Simulation summary

MACE-MPA-0 (machine-learned potential) gives In4AsPSb2 (I-4) (+0.75% shear strain between [001] and [110]) a strain energy per atom of 0.149 meV atom⁻¹ and a shear stress of 0.201 GPa. DFT (r2SCAN) gives YBiO4 (I41/amd) (-2.4% biaxial strain in the (001) plane) (remark: doubtful) a strain energy per atom of 12.01 meV atom⁻¹. MACE-MPA-0 (machine-learned potential) predicts that intermetallic MnFe3Co3Pt (#25) ((010) biaxial strain, ε = +0.8%) has a strain energy per atom of 1.616 meV atom⁻¹ and a mean in-plane stress σ_∥ (positive = tensile) of 2.583 GPa. DFT (PBEsol) predicts that Ag2SnSSe2 (#36) (+1.12% shear deformation between [010] and [100]) has a strain energy per atom of 0.125 meV atom⁻¹ and a shear stress of 0.138 GPa. PET-MAD-S 1.6 (machine-learned potential) gives CoSb2-type iridium pernitride ((100) biaxial strain, ε = -0.75%) a strain energy per atom of 2.699 meV atom⁻¹ and a mean in-plane stress σ_∥ (positive = tensile) of -6.218 GPa. MACE-MPA-0 (machine-learned potential) predicts that TaN (tantalum nitride) (#189) (+3% uniaxial deformation along [1-100]) has a strain energy per atom of 7.215 meV atom⁻¹ and a uniaxial stress σ (positive in tension) of 6.854 GPa. DFT (PBEsol) predicts that HgZn3S3Te (R3m) (+1.6% biaxial strain in the (0001) plane) has a strain energy per atom of 3.630 meV atom⁻¹ and a mean in-plane stress σ_∥ (positive = tensile) of 1.683 GPa. SevenNet-l3i5 (machine-learned potential) predicts that Ti6CSe2 (C2/m) (-1.2% biaxial strain in the (001) plane) has a strain energy per atom of 2.360 meV atom⁻¹ and a mean in-plane stress σ_∥ (positive = tensile) of -2.058 GPa.